| Crystal | Space group | Method | Result | experiment |
|---|---|---|---|---|
| TaCo$_{2}$Se$_{2}$ | No. 62 | r2SCAN+rVV10 | ρ 8.89 g/cc; energy relative to competing phases 108 meV/atom; atomisation energy per atom 5.20 eV atom⁻¹; total DOS at the Fermi energy 0.33 per eV per atom | - |
| W$_{8}$Ba$_{7}$LiO$_{32}$ | No. 82 | B3LYP | ρ 5.93 g/cc; energy relative to competing phases 72 meV/atom | - |
| RhTbH$_{3}$ | No. 63 | DFT (r2SCAN) | ρ 8.72 g/cc; energy relative to competing phases -66 meV/atom; total DOS at the Fermi energy 0.10 per eV per atom | - |
| CdHg$_{4}$Se$_{4}$S | No. 119 | r2SCAN+rVV10 | ρ 7.44 g/cc; energy relative to competing phases 42 meV/atom; atomisation energy per atom 2.14 eV atom⁻¹; total DOS at the Fermi energy 0.00 per eV per atom | - |
| HgMgS$_{2}$ | No. 115 | r2SCAN+rVV10 | ρ 5.01 g/cc; energy relative to competing phases 57 meV/atom; atomisation energy per atom 3.09 eV atom⁻¹ | - |
| Ga$_{2}$Ta$_{5}$Si | No. 140 | revTPSS | ρ 13.90 g/cc; total DOS at the Fermi energy 0.63 per eV per atom | - |
| SnBaSb$_{2}$ | No. 11 | r2SCAN+rVV10 | ρ 6.04 g/cc; energy relative to competing phases 16 meV/atom; atomisation energy per atom 3.49 eV atom⁻¹; total DOS at the Fermi energy 0.04 per eV per atom | - |
| AgInW2O8 | P2/c | r2SCAN+rVV10 | ρ 8.00 g/cc; energy relative to competing phases -27 meV/atom; atomisation energy per atom 5.78 eV atom⁻¹ | - |
| BaThCd$_4$ | P6/mmm, hexagonal | DFT (r2SCAN) | ρ 7.52 g/cc; energy relative to competing phases -7 meV/atom; atomisation energy per atom 2.35 eV atom⁻¹; total DOS at the Fermi energy 0.68 per eV per atom | - |
| Zn$_{2}$AgBO$_{4}$ | No. 121 | DFT (r2SCAN) | ρ 6.27 g/cc; energy relative to competing phases 45 meV/atom; atomisation energy per atom 4.56 eV atom⁻¹ | - |
| PdGd | No. 63 | DFT (r2SCAN) | ρ 9.58 g/cc; energy relative to competing phases -62 meV/atom; atomisation energy per atom 4.91 eV atom⁻¹; total DOS at the Fermi energy 0.66 per eV per atom | - |
| Fe$_{15}$O$_{16}$ | No. 1 | r2SCAN+U | ρ 5.50 g/cc; energy relative to competing phases 59 meV/atom | - |
| NdBa$_{2}$SbO$_{6}$ | No. 148 | DFT (r2SCAN) | ρ 6.68 g/cc; energy relative to competing phases -89 meV/atom | - |
| MgIn2S4 | P4122 | r2SCAN+rVV10 | ρ 4.12 g/cc; energy relative to competing phases -6 meV/atom; atomisation energy per atom 3.81 eV atom⁻¹ | MgIn2S4 (spinel, Fd-3m): density = 4.132 g/cm³ (X-ray density) |
| Bi$_{3}$Sc$_{4}$Te | No. 65 | DFT (r2SCAN) | ρ 7.26 g/cc; energy relative to competing phases 17 meV/atom; atomisation energy per atom 4.12 eV atom⁻¹; total DOS at the Fermi energy 0.32 per eV per atom | - |
| Ir$_{6}$VTi$_{5}$ | No. 71 | DFT (r2SCAN) | ρ 13.56 g/cc; energy relative to competing phases -19 meV/atom; atomisation energy per atom 6.81 eV atom⁻¹; total DOS at the Fermi energy 0.42 per eV per atom | - |
| MgIr6Si4 | P-6m2 | DFT (r2SCAN) | ρ 13.56 g/cc; energy relative to competing phases 9 meV/atom; atomisation energy per atom 6.42 eV atom⁻¹; total DOS at the Fermi energy 0.28 per eV per atom | - |
| ZnAu$_{5}$Sr | No. 44 | DFT (r2SCAN) | ρ 13.70 g/cc; atomisation energy per atom 3.36 eV atom⁻¹; total DOS at the Fermi energy 0.27 per eV per atom | - |
| CsC$_{2}$N$_{5}$ | No. 15 | DFT (r2SCAN) | ρ 2.72 g/cc; energy relative to competing phases 246 meV/atom; atomisation energy per atom 4.93 eV atom⁻¹ | - |
| PdGdKO$_{3}$ | No. 12 | DFT (r2SCAN) | ρ 6.44 g/cc; energy relative to competing phases 6 meV/atom; atomisation energy per atom 5.08 eV atom⁻¹ | - |
| magnesium antimonide (Mg$_{3}$Sb$_{2}$) | No. 164 | r2SCAN+rVV10 | ρ 4.05 g/cc; energy relative to competing phases 7 meV/atom; atomisation energy per atom 2.69 eV atom⁻¹ | density = 3.99 g/cm³ (hexagonal, 298 K) |
| Ta6Al7 | R-3m | DFT (r2SCAN) | ρ 10.14 g/cc; energy relative to competing phases 27 meV/atom; atomisation energy per atom 5.91 eV atom⁻¹; total DOS at the Fermi energy 0.65 per eV per atom | - |
| Ga$_{2}$Cd$_{2}$O$_{5}$ | No. 61 | DFT (r2SCAN) | ρ 6.75 g/cc; energy relative to competing phases 43 meV/atom; atomisation energy per atom 4.13 eV atom⁻¹ | - |
| WVTa | No. 74 | DFT (r2SCAN) | ρ 14.31 g/cc; energy relative to competing phases 12 meV/atom; atomisation energy per atom 7.01 eV atom⁻¹; total DOS at the Fermi energy 0.44 per eV per atom | - |
| Ni$_{7}$HgBa$_{8}$F$_{32}$ | No. 1 | r2SCAN+U | ρ 5.35 g/cc; energy relative to competing phases 14 meV/atom | - |
| SnZnCu$_{2}$Te$_{2}$Se$_{2}$ | No. 5 | r2SCAN+rVV10 | ρ 5.92 g/cc; energy relative to competing phases 36 meV/atom; atomisation energy per atom 3.32 eV atom⁻¹ | - |
| vysotskite (PdS) | P42/m | DFT (r2SCAN) | ρ 6.61 g/cc; energy relative to competing phases -130 meV/atom; atomisation energy per atom 3.98 eV atom⁻¹ | density = 6.6 g/cm³ (B34), cohesive energy = 724 kJ/mol (heats of formation) |
| rock salt scandium monoselenide | - | DFT (r2SCAN) | ρ 5.06 g/cc; energy relative to competing phases 33 meV/atom; atomisation energy per atom 5.08 eV atom⁻¹; total DOS at the Fermi energy 0.60 per eV per atom | - |
| La$_{4}$Sb$_{3}$S | No. 166 | DFT (r2SCAN) | ρ 6.05 g/cc; energy relative to competing phases 27 meV/atom; atomisation energy per atom 5.02 eV atom⁻¹; total DOS at the Fermi energy 0.30 per eV per atom | - |
| Mg$_{2}$Si$_{2}$AsP$_{3}$ | No. 5 | DFT (r2SCAN) | ρ 2.64 g/cc; energy relative to competing phases 2 meV/atom; atomisation energy per atom 3.72 eV atom⁻¹ | - |
| MoTaN | No. 129 | DFT (r2SCAN) | ρ 13.06 g/cc; energy relative to competing phases 17 meV/atom; atomisation energy per atom 6.98 eV atom⁻¹; total DOS at the Fermi energy 0.24 per eV per atom | - |
| SnHgK$_{2}$Te$_{4}$ | No. 121 | r2SCAN+rVV10 | ρ 5.55 g/cc; energy relative to competing phases -23 meV/atom; atomisation energy per atom 2.68 eV atom⁻¹ | - |